Simulation summary

Calculations on NbMo3N4 (P-6m2) (P-6m2 order with 12% unlike pairs) with DFT-PBEsol yield an electronic DOS in a window of about ±0.4 eV centered on the Fermi energy of 0.455 states/eV per atom.

With DFT (LDA), we obtain for Ni8Ge5Si3 (Pm) (+3% shear strain between [100] and [010]) an electronic DOS in a window of about ±0.4 eV centered on the Fermi energy of 0.318 states/eV per atom.

With DFT-PBE, we obtain for monoclinic ordered Sn1.5Ge3.5C (Cm, monoclinic) (remark: doubtful) an electronic DOS in a window of about ±0.4 eV centered on the Fermi energy of 0.176 states/eV per atom.

With DFT (LDA), we obtain for orthorhombic S4SnW (Pmma, orthorhombic) an electronic DOS in a window of about ±0.4 eV centered on the Fermi energy of 0.331 states/eV per atom.

Calculations on trigonal HfN4TaTi2 (P3m1, trigonal) with LDA (VWN) yield an electronic DOS in a window of about ±0.4 eV centered on the Fermi energy of 0.385 states/eV per atom.

With DFT-PBE, we obtain for tetragonal AsFeMn (P4/nmm, tetragonal) (uniaxial strain ε = -1.5% along [110]) an electronic DOS in a window of about ±0.4 eV centered on the Fermi energy of 0.775 states/eV per atom, a largest on-site spin moment of 3.223 Bohr magnetons, an energy relative to the unstrained structure of 1.849 meV/atom and a uniaxial tensile stress (negative in compression) of -3.032 GPa. In the lab, unstrained AsFeMn (Cu2Sb type, P4/nmm) shows an ordered moment of 3.6 μB (for Mn, M(II) site, mainly Mn).

With DFT (r2SCAN), we obtain for VMo3Te2S6 (Pm) (+1.6% uniaxial strain along [100], other dimensions held) an electronic DOS in a window of about ±0.4 eV centered on the Fermi energy of 0.356 states/eV per atom.

With DFT (r2SCAN), we obtain for rhombohedral C7HfTa4W2 (R3m, rhombohedral) (ε_biax = +1.5% in the (0001) plane, all other strains zero) an electronic DOS in a window of about ±0.4 eV centered on the Fermi energy of 0.337 states/eV per atom, an energy relative to the unstrained structure of 11.34 meV/atom and a half-trace of the in-plane stress tensor (compression negative) of 10.81 GPa.

Calculations on Co3NiSi8 (Cmmm) (+4.5% uniaxial strain along [100], other dimensions held) with revPBE yield an electronic DOS in a window of about ±0.4 eV centered on the Fermi energy of 0.301 states/eV per atom.

With DFT-PBE, we obtain for trigonal Co2Ir (P3m1, trigonal) (at a pressure of 3 GPa) an electronic DOS in a window of about ±0.4 eV centered on the Fermi energy of 1.150 states/eV per atom and a largest on-site spin moment of 1.705 Bohr magnetons.

With DFT (r2SCAN), we obtain for rhombohedral NO3Ti3 (R-3m, rhombohedral) an electronic DOS in a window of about ±0.4 eV centered on the Fermi energy of 0.535 states/eV per atom.

Calculations on orthorhombic HfO8Ti2W (Pmmm, orthorhombic) with DFT-PBE (remark: doubtful) yield an electronic DOS in a window of about ±0.4 eV centered on the Fermi energy of 0.409 states/eV per atom and a spin polarization ratio near the Fermi energy of 36.57 %.

With DFT-PBE, we obtain for monoclinic As8GeSiSn4 (Pm, monoclinic) an electronic DOS in a window of about ±0.4 eV centered on the Fermi energy of 0.327 states/eV per atom.

With LDA (VWN), we obtain for orthorhombic ordered Hf0.25Ti0.75Si2 (Imm2, orthorhombic) (+4.5% [001]/[010] shear strain) an electronic DOS in a window of about ±0.4 eV centered on the Fermi energy of 0.300 states/eV per atom.

Calculations on monoclinic NbO8Ti2W (Cm, monoclinic) (ε_biax = +1% in the (001) plane) with LDA+U yield an electronic DOS in a window of about ±0.4 eV centered on the Fermi energy of 0.202 states/eV per atom.

With DFT-PBEsol, we obtain for trigonal ordered CuS0.5Se0.5 (P3m1, trigonal) (ε_biax = +2% in the (0001) plane) an electronic DOS in a window of about ±0.4 eV centered on the Fermi energy of 0.347 states/eV per atom, an energy relative to the unstrained structure of 7.870 meV/atom and a half-trace of the in-plane stress tensor (compression negative) of 3.607 GPa.

Calculations on trigonal NbSeTe (P3m1, trigonal) with PBE+D3(BJ) yield an electronic DOS in a window of about ±0.4 eV centered on the Fermi energy of 0.753 states/eV per atom.

Calculations on tetragonal Ir4PtRuSi6 (I-42m, tetragonal) with DFT-PBE yield an electronic DOS in a window of about ±0.4 eV centered on the Fermi energy of 0.528 states/eV per atom.

With DFT-PBEsol, we obtain for orthorhombic Cu7MnSb4 (Amm2, orthorhombic) an electronic DOS in a window of about ±0.4 eV centered on the Fermi energy of 0.404 states/eV per atom, a spin polarization ratio near the Fermi energy of -15.97 % and a largest on-site spin moment of 3.042 Bohr magnetons.

Calculations on orthorhombic PdPt2Te3 (Cmc21, orthorhombic) (ε_biax = +2% in the (001) plane) with revPBE yield an electronic DOS in a window of about ±0.4 eV centered on the Fermi energy of 0.581 states/eV per atom.

With DFT (r2SCAN), we obtain for monoclinic Al6Pt6W (Cm, monoclinic) (ε_biax = -3% in the (001) plane) an electronic DOS in a window of about ±0.4 eV centered on the Fermi energy of 0.405 states/eV per atom.

Calculations on hexagonal Al3C5Hf3 (P63/mmc, hexagonal) with optB88-vdW yield an electronic DOS in a window of about ±0.4 eV centered on the Fermi energy of 0.083 states/eV per atom.

With r2SCAN+rVV10, we obtain for orthorhombic NbS8VW2 (Pmm2, orthorhombic) (uniaxial strain ε = +2% along [100]) an electronic DOS in a window of about ±0.4 eV centered on the Fermi energy of 0.173 states/eV per atom, a spin polarization ratio near the Fermi energy of -35.97 % and a largest on-site spin moment of 1.191 Bohr magnetons.

With DFT (r2SCAN), we obtain for orthorhombic O8PbRu3 (Cmmm, orthorhombic) (ε_biax = -0.5% in the (001) plane) an electronic DOS in a window of about ±0.4 eV centered on the Fermi energy of 0.580 states/eV per atom.

Calculations on AlC2Ta3 MAX phase (uniaxial strain ε = -1% along [0001]) with DFT (r2SCAN) yield an electronic DOS in a window of about ±0.4 eV centered on the Fermi energy of 0.181 states/eV per atom, an energy relative to the unstrained structure of 1.455 meV/atom and a uniaxial tensile stress (negative in compression) of -3.430 GPa.

Calculations on orthorhombic Ca2Cu (Pnma, orthorhombic) (uniaxial strain ε = +1.2% along [100]) with PBE+D3(BJ) yield an electronic DOS in a window of about ±0.4 eV centered on the Fermi energy of 0.779 states/eV per atom, an energy relative to the unstrained structure of 0.717 meV/atom and a uniaxial tensile stress (negative in compression) of 0.330 GPa.

Calculations on orthorhombic Cd4IrSr (Pmma, orthorhombic) (ε_biax = -1.5% in the (001) plane) with optB88-vdW yield an electronic DOS in a window of about ±0.4 eV centered on the Fermi energy of 0.435 states/eV per atom.

With DFT-PBE, we obtain for orthorhombic GeO5W (Pmma, orthorhombic) (+1.5% [100] uniaxial strain, lateral dimensions fixed) (remark: doubtful) an electronic DOS in a window of about ±0.4 eV centered on the Fermi energy of 0.167 states/eV per atom.

With WC, we obtain for TiWAlC (P-6m2) (P-6m2 order with 0% unlike pairs) an electronic DOS in a window of about ±0.4 eV centered on the Fermi energy of 0.413 states/eV per atom.

Calculations on filled skutterudite LaP12Ru4 with DFT-PBE (remark: doubtful) yield an electronic DOS in a window of about ±0.4 eV centered on the Fermi energy of 0.185 states/eV per atom.

With DFT-PBEsol, we obtain for monoclinic GeIr2Ni6Si7 (Pm, monoclinic) (ε_biax = -1% in the (001) plane) an electronic DOS in a window of about ±0.4 eV centered on the Fermi energy of 0.268 states/eV per atom, an energy relative to the unstrained structure of 2.359 meV/atom and a half-trace of the in-plane stress tensor (compression negative) of -3.063 GPa.

Calculations on Au8Sb3As (P4mm) with DFT-PBEsol yield an electronic DOS in a window of about ±0.4 eV centered on the Fermi energy of 0.423 states/eV per atom.